Simulation summary

Crystal, Symmetry, Case, Functional, Transition level above valence band (0/-1) [eV], Transition level below conduction band (0/-1) [eV]
Al3ScC3, #194, "substitutional Mg impurity at the Al site (Mg_{Al}), 4f position, fractional coordinates 1/3, 2/3, 0.63", r2SCAN with HSE06 band edges, 0.00, 0.74
ZnSiSb2, #122, substitutional Al impurity at the Si site (Al_{Si}), HSE06 hybrid DFT, 0.01, 1.16